{"formula": "V_O defect in the vicinity of the interface between HfO2/SiO2 and Si0.5Ge0.5(001) coherently strained to Si", "case": "0.7 Å into the amorphous SiO2 from interface 1, the upper (001) face of Si0.5Ge0.5 against SiO2, total charge 0, reaction: Si-Si + H2O → Si-OH + H-Si", "xc": "r2SCAN+rVV10", "remark": "one path at one site in one model; not checked against measurements", "activation energy of the forward reaction [eV]": 0.81, "activation energy of the reverse reaction [eV]": 2.10, "ΔE = E_final − E_initial [eV]": -1.29}
{"formula": "N dangling bond (backed by three Ga) near the interface of SiO2 on the polar faces of Al0.25Ga0.75N", "case": "1.0 Å into the Al0.25Ga0.75N from interface 2, the N face, (000-1), of Al0.25Ga0.75N against SiO2, total charge 0, reaction: N-H + H′2 → N-H′ + HH′", "xc": "HSE", "remark": "one path at one site in one model; not checked against measurements", "activation energy of the forward reaction [eV]": 3.46, "activation energy of the reverse reaction [eV]": 3.46, "ΔE = E_final − E_initial [eV]": 0.00}
{"formula": "vacant O site near the junction of GeO2 with the (001) surface of Ge", "case": "2.1 Å into the amorphous GeO2 from interface 1, total charge 0, reaction: Ge-Ge + HF → Ge-F + H-Ge", "xc": "RPBE", "remark": "one path at one site in one model; the reactants have a lower arrangement; not checked against measurements", "activation energy of the forward reaction [eV]": 1.90, "ΔE = E_final − E_initial [eV]": 0.41}
{"formula": "an O vacancy near the interface of Al2O3 on As-terminated GaAs(001)", "case": "2.5 Å into the amorphous Al2O3 from interface 1, the upper As-terminated (001) face of GaAs against Al2O3, total charge +1, reaction: H in the O vacancy → the vacancy + H on a nearby anion", "xc": "HISS", "remark": "one path at one site in one model; not checked against measurements", "activation energy of the forward reaction [eV]": 2.31}
{"formula": "intact Si-O bond near the HfO2/Si interface on the (001) face", "case": "0.4 Å into the Si from interface 1, the upper (001) face of Si against HfO2, total charge 0, reaction: Si-O + H2 → Si-H + H-O", "xc": "HSE", "remark": "one path at one site in one model; not checked against measurements", "activation energy of the forward reaction [eV]": 2.13, "activation energy of the reverse reaction [eV]": 0.17, "ΔE = E_final − E_initial [eV]": 1.96}
{"formula": "O-vacancy defect near the interface of an amorphous HfO2 film on amorphous SiO2 (model #2)", "case": "5.3 Å into the amorphous SiO2 from interface 1, total charge 0, reaction: Si-Si + HF → Si-F + H-Si", "xc": "RPBE", "remark": "one path at one site in one model; not checked against measurements", "activation energy of the forward reaction [eV]": 1.20, "activation energy of the reverse reaction [eV]": 2.88, "ΔE = E_final − E_initial [eV]": -1.68}
{"formula": "a Si dangling bond (backed by three Si) near the interface of Al2O3 on Si(001)", "case": "0.5 Å into the Si from interface 2, the lower (001) face of Si against Al2O3, total charge 0, reaction: Si-H + H2O → Si-OH + H2", "xc": "r2SCAN+rVV10", "remark": "one path at one site in one model; the reactants have a lower arrangement; not checked against measurements", "activation energy of the forward reaction [eV]": 1.73, "ΔE = E_final − E_initial [eV]": -0.41}
{"formula": "O vacancy near the SiO2/Si(001) interface (model 3)", "case": "5.7 Å into the amorphous SiO2 from interface 1, total charge 0, reaction: Si-Si + H2O → Si-OH + H-Si", "xc": "RPBE", "remark": "one path at one site in one model; not checked against measurements", "activation energy of the forward reaction [eV]": 1.91, "activation energy of the reverse reaction [eV]": 2.89, "ΔE = E_final − E_initial [eV]": -0.97}
{"formula": "O vacancy near the interface between amorphous Al2O3 and monolayer WSe2, Al2O3 on top", "case": "2.1 Å into the amorphous Al2O3 from interface 1, total charge +1, reaction: H in the O vacancy → the vacancy + H on a nearby anion", "xc": "HISS", "remark": "one path at one site in one model; may include a change elsewhere in the stack; the reactants have a lower arrangement; not checked against measurements", "activation energy of the forward reaction [eV]": 2.59, "ΔE = E_final − E_initial [eV]": 2.54}
{"formula": "SiO2 on biaxially strained Si0.5Ge0.5(001) (in-plane lattice constant of Si)", "case": "Si dangling bond (backed by two Si and one Ge, a centre of the Pb family) near the interface, 0.9 Å into the Si0.5Ge0.5 from interface 1, total charge 0, reaction: Si-H → bare Si + H on a nearby anion", "xc": "r²SCAN", "remark": "one path at one site in one model; the same calculation in HSE06 missed its lab check", "activation energy of the forward reaction [eV]": 2.05, "activation energy of the reverse reaction [eV]": 0.04, "ΔE = E_final − E_initial [eV]": 2.00}
{"formula": "silicon dangling bond back-bonded to three carbon atoms near the interface of SiO2 on the polar basal faces of 4H-SiC (model #3)", "case": "0.6 Å into the 4H-SiC from interface 1, the Si face, (0001), of 4H-SiC against SiO2, total charge 0, reaction: Si• + HF → Si-F + H", "xc": "HISS", "remark": "one path at one site in one model; the released atom ends up bonded, not free; not checked against measurements", "activation energy of the forward reaction [eV]": 1.28, "activation energy of the reverse reaction [eV]": 4.17, "ΔE = E_final − E_initial [eV]": -2.89}